compound; case; functional; remark; result
β-Si3N4(0001) terminated with 6.0 Cl/nm² and 6.0 NH/nm²; tricarbonyl(2,3-dimethylbutadiene)ruthenium adsorbed, 1.50 nm² cell; transition-state theory on ωB97M-V//r2SCAN+rVV10; not checked against measurements; log10 of the rate constant of molecular desorption in s⁻¹ (150 °C) 12.7
bare TiC(100) surface; "reaction Hf(NMe2)4 → C8H23HfN4* + H* (by C-H scission; Hf(NMe2)4 = tetrakis(dimethylamido)hafnium) at a full inhibitor layer of butanethiol (bound by BuSH → C4H9S* + H*; 2.5 per nm²), less one molecule per cell,, 1.21 nm² cell"; r2SCAN+rVV10; -; "reacting C-H distance at the transition state (shorter of two) 1.31 Å; reacting C-H distance at the transition state (longer of two) 1.62 Å; reacting C-C distance at the transition state 2.92 Å"
bare TiN(100) surface; "reaction [C11H19O2]* + Ru(EtCp)2 → EtCp* + [C11H19O2]Ru(EtCp)* (Ru(EtCp)2 = bis(ethylcyclopentadienyl)ruthenium) at a full inhibitor layer of 2,2,6,6-tetramethyl-3,5-heptanedione (enol) (bound by Hthd → C11H19O2* + ½ H2; 1.7 per nm²), 1.78 nm² cell"; r2SCAN+rVV10; "not checked against measurements; from a constrained structure, not a true saddle; its electronic state is in doubt"; "transition-state energy (relative to the separated reactants) 5.60 eV; activation barrier (from the adsorbed state) 6.32 eV"
amorphous HfO2 with 6.7 OH per nm²; reaction O-H* + MoCp2H2 → O-MoH(C5H5)2* + H2 (MoCp2H2 = bis(cyclopentadienyl)dihydridomolybdenum), 1.19 nm² cell, gas at 10 Pa; transition-state theory on rev-vdW-DF2//r2SCAN+rVV10; "this method missed its lab check on sticking probabilities; one patch of a glass that a learned potential made; with estimated vibrations"; "log10 of the net rate per site in s⁻¹, ignoring competing reactions (150 °C) -11.3; log10 of the net rate per site in s⁻¹, ignoring competing reactions (250 °C) -9.2; log10 of the net rate per site in s⁻¹, ignoring competing reactions (350 °C) -7.7; log10 of the net rate per site in s⁻¹, ignoring competing reactions (450 °C) -6.6"
bare Ru(0001) surface; "reaction [C7H7N]H* + Ru(EtCp)2 → [C7H7N]Ru(EtCp)* + EtCpH (Ru(EtCp)2 = bis(ethylcyclopentadienyl)ruthenium) at a full inhibitor layer of p-toluidine (bound by toluidine → C7H8N* + ½ H2; 1.9 per nm²), 1.57 nm² cell, gas at 10 Pa"; transition-state theory on rev-vdW-DF2//r2SCAN+rVV10; "not checked against measurements; with estimated vibrations"; "log10 of the net rate per site in s⁻¹, ignoring competing reactions (150 °C) -24.4; log10 of the net rate per site in s⁻¹, ignoring competing reactions (250 °C) -20.1; log10 of the net rate per site in s⁻¹, ignoring competing reactions (350 °C) -17.1"
Si(100)-(2×1), with one H on each dimer atom, carrying the product of Mo(PhEt)2 → Mo(PhEt)* + PhEt (with further changes of bonds); reaction MoH2(PhEt)* + H2 → MoH3(PhEt·H)*, 1.18 nm² cell; r2SCAN+rVV10; "not checked against measurements; the precursor's own reaction is doubtful"; reaction energy (from the separated reactants to the adsorbed products) 0.38 eV
bare W(110) surface; "reaction MoCl5 → MoCl4* + Cl* at a full inhibitor layer of (dimethylamino)dimethyl(3,3,3-trifluoropropyl)silane (bound by SiMe2(C2H4CF3)(NMe2) → SiC6H13NF3* + CH3*; 1.3 per nm²), less one molecule per cell,, 1.48 nm² cell"; r2SCAN+rVV10; "not checked against measurements; a higher saddle may lie on the way; an unconfirmed saddle"; "transition-state energy (relative to the separated reactants) -6.24 eV; activation barrier (from the adsorbed state) 0.18 eV; shift of the transition-state energy by the inhibitor (inhibited less uninhibited surface, each at its best site) 0.52 eV"
amorphous SiO2 surface bearing 4.1 OH groups per nm²; "reaction O-H* + GaCl3 → O-GaCl2* + HCl at a full inhibitor layer of (dimethylamino)trimethylsilane (bound by SiMe3(NMe2) + H* → SiC3H9* + C2H7N; 2.8 per nm²), 1.45 nm² cell, gas at 10 Pa"; transition-state theory on r2SCAN+rVV10; "not checked against measurements; includes a rearrangement of the surface; one patch of a glass that a learned potential made; the slab has a lower form; with estimated vibrations"; "log10 of the net rate per site in s⁻¹, ignoring competing reactions (150 °C) -1.7; log10 of the net rate per site in s⁻¹, ignoring competing reactions (250 °C) -1.6; log10 of the net rate per site in s⁻¹, ignoring competing reactions (350 °C) -1.5"
amorphous MoO3 with 4.1 OH/nm² (model of the native oxide on Mo); bis(cyclopentadienyl)ruthenium adsorbed, 1.46 nm² cell; transition-state theory on r2SCAN+rVV10; "not checked against measurements; a structure isn't fully relaxed; an electron probably moves on adsorption; one patch of a glass that a learned potential made; the adsorbed molecule is an ion"; "Arrhenius activation energy of molecular desorption (250 °C) 0.98 eV; log10 of the prefactor of molecular desorption in s⁻¹ (250 °C) 15.8; log10 of the rate constant of molecular desorption in s⁻¹ (150 °C) 4.1; log10 of the rate constant of molecular desorption in s⁻¹ (250 °C) 6.4; log10 of the rate constant of molecular desorption in s⁻¹ (350 °C) 7.9; log10 of the rate constant of molecular desorption in s⁻¹ (450 °C) 8.9"
hydroxylated monoclinic ZrO2(-111), with 4.5 bridging OH per nm², carrying the product of O-H* + Ru(cymene)(chd) → O-Ru(cymene)(chd·H)*; H2 adsorbed, 1.33 nm² cell, gas at 10 Pa; transition-state theory on optB88-vdW//r2SCAN+rVV10; not checked against measurements; log10 of the equilibrium fractional coverage by the intact molecule, ignoring reactions (250 °C) -8.8
bare Pt(111) surface; "tricarbonyl(trimethylenemethane)ruthenium adsorbed on a full inhibitor layer of butylphosphonic acid (bound by BuPO3H2 → PC4H10O3* + ½ H2; 4.8 per nm²), less one molecule per cell,, 1.67 nm² cell, gas at 10 Pa"; transition-state theory on optB88-vdW//r2SCAN+rVV10; "not checked against measurements; the reference layer relaxed to a lower form; with estimated vibrations"; log10 of the equilibrium fractional coverage by the intact molecule, ignoring reactions (250 °C) -5.7
bare Mo(110) surface; "reaction MoCl5 → MoCl4* + Cl* at a full inhibitor layer of pinacolborane (bound by HBpin → BC6H12O2* + ½ H2; 2.6 per nm²), 1.54 nm² cell, gas at 10 Pa"; transition-state theory on optB88-vdW//r2SCAN+rVV10; "not checked against measurements; each molecule is taken to wait as the bound ion; from a constrained structure, not a true saddle; other bonds change too; the top may be a constrained point on the way into the layer; with estimated vibrations"; log10 of the reverse rate constant in s⁻¹ (400 °C) -13.5
bare Co(0001) surface; reaction Co(CO)3(NO) → O* + C3CoNO3*, 0.84 nm² cell; r2SCAN+rVV10; not checked against measurements; reaction energy (from the separated reactants to the adsorbed products, with the surface annealed) -4.52 eV
hydroxyl-covered wurtzite ZnO(0001) (bridging OH coverage 5.6 nm⁻²); "reaction [C6H6N]* + HfCl4 → Cl* + [C6H6N]HfCl3 at a full inhibitor layer of aniline (bound by aniline + OH* → C6H6N* + H2O; 4.9 per nm²), less one molecule per cell,, 1.44 nm² cell"; optB88-vdW//r2SCAN+rVV10; "not checked against measurements; in the adsorbed product the ligand only bridges to the surface; the polar slab has an unscreened field"; reaction energy (from the separated reactants to the adsorbed products) -0.05 eV
bare cubic TaN(100), distorted; "reaction HfCl4 → HfCl3* + Cl* at a full inhibitor layer of bis(dimethylamino)dimethylsilane (bound by SiMe2(NMe2)2 → SiC4H12N* + C2H6N*; 1.3 per nm²), 1.54 nm² cell"; r2SCAN+rVV10; "not checked against measurements; its electronic state is in doubt; the ideal slab's distortion is peculiar to this cell"; "activation barrier (from the adsorbed state) 0.91 eV; reaction energy (from the separated reactants to the adsorbed products) -1.36 eV"
bare Cu(111); bis(1-dimethylamino-2-propoxo)copper adsorbed, 1.48 nm² cell; r2SCAN+rVV10; a lower, reacted state exists; molecular adsorption energy (negative if bound) -2.65 eV
amorphous Ta2O5 with 4.7 OH per nm², carrying the product of O-H* + MoOF4 → O-MoOF3* + HF; H2 adsorbed, 1.27 nm² cell, gas at 10 Pa; transition-state theory on optB88-vdW//r2SCAN+rVV10; "not checked against measurements; one patch of a glass that a learned potential made; the precursor's own reaction is doubtful; the slab has a lower form"; log10 of the equilibrium fractional coverage by the intact molecule, ignoring reactions (250 °C) -6.9
(0001) surface of wurtzite CoO bearing 5.7 bridging OH groups per square nanometre, representing cobalt native oxide; reaction Ru(PhEt)(Et-chd) → Ru(PhEt)* + Et-chd (Ru(PhEt)(Et-chd) = (1-ethyl-1,4-cyclohexadiene)(ethylbenzene)ruthenium), 1.40 nm² cell, gas at 10 Pa; transition-state theory on rev-vdW-DF2//r2SCAN+rVV10; "this method missed its lab check on sticking probabilities; a lower path may exist; crowded by its periodic images; this method nearly closes the oxide's gap"; "Arrhenius activation energy of the reaction from the adsorbed state (250 °C) 1.16 eV; log10 of the rate constant of the reaction from the adsorbed state in s⁻¹ (250 °C) 2.5"
Si0.5Ge0.5(100), with OH on each dimer's Si and H on its Ge, on alternate sides of the row versus amorphous SiO2 with 4.1 OH per nm²; initial uptake of RuO4 with no inhibitor, precursor at 10 Pa; transition-state theory on rev-vdW-DF2//r2SCAN+rVV10 (no better than guessing on published processes); "this method missed its lab check on sticking probabilities; first steps on ideal surfaces, not a film's selectivity; one patch of a glass that a learned potential made; the limits are for a further step that takes 1 s or no time; the slab has a lower form; this approach missed its lab check on selectivity"; "lower limit of log10 of the uptake rate on hydroxylated SiGe over that on SiO2 (150 °C) 12.2; lower limit of log10 of the uptake rate on hydroxylated SiGe over that on SiO2 (250 °C) 10.7; lower limit of log10 of the uptake rate on hydroxylated SiGe over that on SiO2 (350 °C) 9.6; upper limit of log10 of the uptake rate on hydroxylated SiGe over that on SiO2 (150 °C) 24.7; upper limit of log10 of the uptake rate on hydroxylated SiGe over that on SiO2 (250 °C) 23.1; upper limit of log10 of the uptake rate on hydroxylated SiGe over that on SiO2 (350 °C) 21.9"
amorphous Al2O3 surface bearing 7.2 OH groups per nm²; "reaction O-[C4H12NSi]* + Mo(NtBu)2(NMe2)2 → O-Mo(NtBu)2(NMe2)* + [C4H12NSi]NMe2 (Mo(NtBu)2(NMe2)2 = bis(tert-butylimido)bis(dimethylamido)molybdenum) at a full inhibitor layer of bis(dimethylamino)dimethylsilane (bound by SiMe2(NMe2)2 + H* → SiC4H12N* + C2H7N; 1.8 per nm²), less one molecule per cell,, 1.11 nm² cell, gas at 10 Pa"; transition-state theory on optB88-vdW//r2SCAN+rVV10; "not checked against measurements; an unconfirmed saddle; crowded by its periodic images; one patch of a glass that a learned potential made; other bonds change too; the slab has a lower form; with estimated vibrations"; "log10 of the net rate per site in s⁻¹, ignoring competing reactions (150 °C) -11.2; log10 of the net rate per site in s⁻¹, ignoring competing reactions (250 °C) -8.3; log10 of the net rate per site in s⁻¹, ignoring competing reactions (350 °C) -7.9"